DFT results

formula  system  method  remark  result
dipolar dissociation (DD) channel e⁻ + CoF<sub>2</sub>Cl → F⁻ + [CoFCl]⁺ + e⁻ (gas phase)  -  B2GP-PLYP-D3(BJ)//ωB97X-D3(BJ)  not checked against measurements  thermochemical threshold energy at 0 K 10.29 eV
bare Ru(0001)  HfCl4 adsorbed on a full inhibitor layer of trimethoxy(propyl)silane (bound by Si(nPr)(OMe)3 → SiC6H15O3* + ½ H2; 1.9 per nm²), less one molecule per cell,, 1.57 nm² cell  transition-state theory on rev-vdW-DF2//r2SCAN+rVV10  not checked against measurements; with estimated vibrations  Arrhenius activation energy of molecular desorption (250 °C) 2.70 eV; log10 of the rate constant of molecular desorption in s⁻¹ (150 °C) -14.5; log10 of the rate constant of molecular desorption in s⁻¹ (250 °C) -8.4; log10 of the rate constant of molecular desorption in s⁻¹ (350 °C) -4.2
the aqueous cleavage of the Si-N bond of Si(NH2)3-N(CH3)SiH3 (a cluster model of SiCN) by acid hydrolysis with H3O⁺  3 further explicit waters, etchant at 1 mol/L, associative path  ωB97M-V/C-PCM//B3LYP-D4  this method missed its lab check  Gibbs energy of the reactant complex relative to the separated reactants (25 °C) -29.9 kJ/mol; Gibbs energy of the first transition state relative to the separated reactants (Si-O forms, 25 °C) -11.2 kJ/mol; Gibbs energy of the first intermediate relative to the separated reactants (adduct, 25 °C) -24.3 kJ/mol; Gibbs energy of the second transition state relative to the separated reactants (H transfer, 25 °C) 7.9 kJ/mol; Gibbs energy of the second intermediate relative to the separated reactants (adduct, 25 °C) -0.4 kJ/mol; Gibbs energy of the third transition state relative to the separated reactants (2 H transfers, 25 °C) 7.4 kJ/mol
reaction Ni(CH2CHCH)(Cp)* → Ni(Cp)* + CH2CHCH* on Ni/Si-terminated NiSi(111)  -  RPBE//rev-vdW-DF2  -  activation barrier from the adsorbed reactant 0.26 eV
the aqueous cleavage of the Ge-O bond of Ge(OH)2F-OSiH3 (a cluster model of SiGe's oxide) by H2O2 (keeping its O-O bond)  3 further explicit waters, etchant at 1 mol/L, associative path  PBE0-D3(BJ)/SMD//B3LYP-D4  this method missed its lab check; the change with temperature is unreliable  log10 of the Eyring rate per bond in s⁻¹ (80 °C, 1 mol/L of etchant) 3.9
the reaction Al(CH3)Cl2* → Al(CH3)Cl* + Cl* on Mo(321)  -  RPBE//rev-vdW-DF2  this method puts whole depositions too far uphill  reaction energy (each species adsorbed separately) -0.68 eV
amorphous In-Ga oxide (In:Ga = 1:1)  O atom (bonded to 2 In and 1 Ga; 3.32 Å from the defect) at an O vacancy (charge +2; the missing O was bonded to 4 In; nearest metals In at 2.1 Å, In at 2.2 Å, In at 2.5 Å, In at 2.7 Å and Ga at 3.7 Å)  DFT (r2SCAN)  not checked against measurements; a learned potential made the glass; without the cell's charged background, about 0.2 eV higher per unit of positive charge; with the core hole its sign may differ  initial-state O 1s binding-energy shift (relative to its element's mean in the defect-free film) -0.25 eV; initial-state O 1s binding-energy shift (relative to the same atom without the defect) -0.08 eV
fluorinated α-Al<sub>2</sub>O<sub>3</sub>(0001), θ(F) = 15.3 nm⁻²  reaction Al(OiPr)* + 2 F* → Al vacancy + AlF2(OiPr)(g) at a top Al atom (originally bonded to 3 O and 3 F), 1.37 nm² slab cell  HSE06-D3(BJ)//r2SCAN+rVV10  not checked against measurements  desorption energy of the etch product 4.89 eV